Formula	Space group	System	Method	Surface energy [J/m^2]
tetragonal Mn2Fe5GaN8	No. 119	(101) slab	r2SCAN	1.35
hexagonal WRe3C2	No. 187	(20-23) slab	r2SCAN	3.84